Computed values

Sc₅GaN₆ [C2/m], under biaxial strain of +3% in the (001) plane, other dimensions fixed by MS1 (remark: doubtful) => electron effective mass m* 0.35 m₀
alpha-Al₄SiC₄, at a pressure of 4.5 GPa by HSE06 hybrid DFT => electron effective mass m* 0.33 m₀
Sr2GeO2Te2 [C2/m], at 3 GPa by DFT (PBEsol) => electron effective mass m* 1.15 m₀
C₄H₁₁NO₂ [P2₁/c], at a pressure of 4.5 GPa by DFT-LDA => electron effective mass m* 1.30 m₀